Computed values

Task: estimate the r²SCAN+rVV10 result for the ligand transfer F* + HCOOH → HCOO* + HF, which hands HCOO to a top Sc atom (originally bonded to 5 F) on ScF₃(100) (5-fold-coordinated site) (1.62 nm² cell) (remark: this method missed its lab check on barriers; a lower path may exist).
Answer: intrinsic activation energy (relative to the adsorbed reactant) 1.66 eV, TS energy relative to separated reactants -0.16 eV and reverse activation barrier relative to the adsorbed products 1.36 eV

Task: estimate the r²SCAN+rVV10 result for the reaction Ga(C2H5)3(g) + NH2* → NH(Ga(C2H5)2)* + C2H6(g) (exchange with a surface group; the two bonds swap partners) at a surface In atom on InN(0001) with co-adsorbed H on surrounding sites (H on three top atoms in four, a neighbouring In bears H, 1.30 nm² cell) (remark: not checked against measurements; a higher saddle may lie on the way; a lower path may exist; the saddle covers only a later part of the step; the surface rearranged as it relaxed).
Answer: activation energy from the start of the reaction path 1.79 eV and transition state energy with respect to the isolated reactants -0.75 eV

Q: What does ωB97M-V//r²SCAN+rVV10 give for the ligand transfer F* + BF2Cl → Cl* + BF3, which hands Cl to a top La atom (originally bonded to 9 F) on (0001)-oriented LaF₃ surface (1.33 nm² cell) (remark: r2SCAN+rVV10 missed its lab check on barriers; a higher saddle may lie on the way; a lower path may exist)?
A: The intrinsic activation energy (relative to the adsorbed reactant) is 0.29 eV, the TS energy relative to separated reactants is -1.08 eV and the reverse activation barrier relative to the adsorbed products is 0.23 eV.

Q: What does ωB97M-V//r²SCAN+rVV10 with a CCSD(T) cluster correction give for the ligand transfer F* + AlCl(CH3)2 → CH3* + AlFCl(CH3), which hands CH3 to a top Si atom (originally bonded to 3 N and 1 F) on β-Si₃N₄(0001) facet functionalized with F at 6.0/nm² and NH at 6.0/nm² (1.50 nm² cell) (remark: r2SCAN+rVV10 missed its lab check on barriers; a higher saddle may lie on the way)?
A: The intrinsic activation energy (relative to the adsorbed reactant) is 1.86 eV, the TS energy relative to separated reactants is 0.95 eV, the reverse activation barrier relative to the adsorbed products is 1.73 eV and the overall barrier including desorption (largest rise from any state to a later one) is 1.86 eV.

Q: What does HSE06-D3(BJ)//r²SCAN+rVV10 give for the reaction O-H* + ZrI4 → O-ZrI3* + HI (first ligand exchange) on hydroxylated monoclinic HfO2(-111), with 2.3 terminal OH and 2.3 bridging OH per nm² (1.31 nm² cell) (remark: r2SCAN+rVV10 missed its lab check on barriers; other bonds change too)?
A: The activation barrier from the start of the path is 1.16 eV, the E_TS relative to the separated reactants is -2.41 eV, the activation energy of the back reaction from an intermediate is 1.53 eV and the overall energy barrier including desorption (largest rise from any state to a subsequent one) is 1.65 eV.

Q: What does RPBE//r²SCAN+rVV10 give for the reaction O-H* + SbCl3 → O-SbCl2* + HCl (first ligand exchange) on α-cristobalite SiO₂(101) terminated by 4.9 non-geminal single silanol groups per nm² (1.63 nm² cell) (remark: r2SCAN+rVV10 missed its lab check on barriers)?
A: The E_a,fwd, largest local-minimum-to-saddle rise is 0.85 eV, the transition state energy with respect to the isolated reactants is 0.93 eV, the E_a,rev (largest minimum-to-saddle rise) is 0.10 eV and the overall energy barrier including desorption (largest rise from any state to a later one) is 0.93 eV.

Task: estimate the RPBE//r²SCAN+rVV10 result for the etch step (*Ge)SiCl3 + *Ge-Cl → *Ge + *Ge + SiCl4(g) (SiCl4 leaving, with a neighbour's Cl; once the site has reacted with 2 Cl2) on Si0.5Ge0.5(100)-(2×1), with one Cl on each dimer atom (at the Si that starts bonded to Cl at 2.07, Cl at 2.07, Cl at 2.08, Cl at 2.68 and Ge at 2.55 Å, whose 2.55 Å bond breaks, 1.22 nm² cell) (remark: r2SCAN+rVV10 missed its lab check on barriers; includes the strain of a crowded layer; one random arrangement of the alloy).
Answer: ΔE‡ -0.03 eV and overall energy barrier (largest increase from any state to a subsequent one, including desorption) 0.00 eV

Q: What does rev-vdW-DF2//r²SCAN+rVV10 give for the reaction AlMe3 → AlMe2* + Me* (dissociative adsorption) on bare Cu2O(111) (1.24 nm² cell) (remark: r2SCAN+rVV10 missed its lab check on barriers; the reference surface relaxed to a lower form; the saddle covers only part of the step)?
A: The E_a (from the adsorbed state) is 0.28 eV, the E_TS relative to the separated reactants is -1.84 eV and the reverse activation energy is 0.72 eV.

Task: estimate the HSE06-D3(BJ)//r²SCAN+rVV10 with a ωB97M-V cluster correction result for the etch step (*Si)2SiF2 + Cl2(g) → (*Si)SiClF2 + *SiCl (Cl2 breaking the Si-Si back bond; once the site has reacted with 1 F2) on Si(100)-(2×1), with one F on each dimer atom (1.18 nm² cell) (remark: r2SCAN+rVV10 missed its lab check on barriers; a lower path may exist; for an etchant aimed at that atom, though a free one may go elsewhere).
Answer: energy barrier from the adsorbed reactants to the transition state 1.31 eV, barrier height relative to the separated reactants 1.09 eV and overall E_a (max. rise from any state to a later state) 1.31 eV

Task: estimate the r²SCAN+rVV10 result for the reaction SiHMe3 → SiMe3* + H* (dissociative adsorption) on Ta(110) surface, no adsorbates or surface termination groups (1.23 nm² cell) (remark: this method missed its lab check on barriers; no saddle was found).
Answer: activation energy from the start of the reaction path 0.00 eV

Q: What does RPBE//r²SCAN+rVV10 give for the ligand transfer F* + Zn(CH3)2 → CH3* + ZnF(CH3), which hands CH3 to a top Al atom (originally bonded to 2 O and 2 F) on fluorinated α-Al₂O₃(0001), θ(F) = 10.2 nm⁻² (1.37 nm² cell) (remark: r2SCAN+rVV10 missed its lab check on barriers; the starting site has a lower form)?
A: The intrinsic activation energy (relative to the adsorbed reactant) is 0.18 eV, the TS energy relative to separated reactants is 0.40 eV and the reverse activation barrier relative to the adsorbed products is 0.04 eV.

Q: What does HSE06-D3(BJ)//r²SCAN+rVV10 give for the etch step (*Ge)2GeBr2 + H2O(g) → (*Ge)GeBr2(OH) + *GeH (H2O breaking the Ge-Ge back bond; once the site has reacted with 1 Br2) on germanium (100) surface in the 2×1 reconstruction with one bromine atom at each end of every dimer (1.28 nm² cell) (remark: r2SCAN+rVV10 missed its lab check on barriers; a higher saddle may lie on the way; includes the strain of a crowded layer; one ligand starts as a bridge to another atom; other bonds change too; the saddle covers only a later part of the step)?
A: The energy barrier from the adsorbed reactants to the transition state is 0.72 eV, the barrier height relative to the separated reactants is 0.46 eV and the overall E_a (max. rise from any state to a later state) is 0.72 eV.

Q: What does ωB97M-V//r²SCAN+rVV10 give for the reaction H2S(g) → SH* + H* (dissociative adsorption; SH goes to the In atom and H to the P atom) at two bonded surface atoms (bare In and bare P) on adsorbate-free InP(111)A in its (2×2) phase (1.80 nm² cell) (remark: r2SCAN+rVV10 missed its lab check on barriers)?
A: The activation barrier from the adsorbed state is 0.76 eV, the transition state energy with respect to the isolated reactants is 0.32 eV and the reverse activation energy is 1.34 eV.

Task: estimate the rev-vdW-DF2//r²SCAN+rVV10 result for the reaction NH2(g) + H* → NH3(g) (abstraction by a radical) at a surface C atom on H-covered diamond(001)-2×1 (1.01 nm² cell) (remark: r2SCAN+rVV10 missed its lab check on barriers).
Answer: activation barrier from the adsorbed state 0.06 eV, transition state energy with respect to the isolated reactants -0.13 eV, E_a,rev (from adsorbed products) 0.39 eV and overall energy barrier including desorption (largest rise from any state to a later one) 0.23 eV

Task: estimate the r²SCAN+rVV10 result for the reaction AsH3(g) → AsH2* + H* (dissociative adsorption; AsH2 goes to the In atom and H to the As atom) at two bonded surface atoms (bare In and bare As) on bare InAs(110) surface (1.57 nm² cell) (remark: this method missed its lab check on barriers).
Answer: activation barrier from the adsorbed state 1.19 eV, transition state energy with respect to the isolated reactants 0.60 eV and reverse activation energy 1.28 eV

Q: What does r²SCAN+rVV10 give for the reaction Si-Si + H2 → Si-H + H-Si of one molecule with one Si-Si bond in a-SiOₓ (x = 1.5, Si₄₄O₆₆ model) (at the bond with the lowest transition state found) (remark: barely checked against measurements; the glass is a bond-switching model; probably about 0.2 eV too low, to judge by coupled cluster on molecules)?
A: The barrier to reaction from the molecule's energetically most favourable state beside the bond is 1.43 eV.